Computed values

Within TM, ordered Hf0.5Zr0.5Pd2 (space group Cmmm) is found to have a mean density of states in a window of roughly ±0.4 eV centred on EF of 0.560 states/eV per atom.